| Crystal | Case | Method | Remark | ΔE_ads relative to the clean surface (positive = weaker adsorption) [eV] |
|---|---|---|---|---|
| Ru(dmpd) adsorbed on Ru(10-15) precovered with 13.3 O per nm² | 1.35 nm² cell, dmpd: 2,4-dimethylpentadienyl | r2SCAN+rVV10//rev-vdW-DF2 | the same calculation in rev-vdW-DF2 missed its lab check on clean surfaces; the search may have missed a lower arrangement of the layer; it binds differently on the clean surface | 2.15 |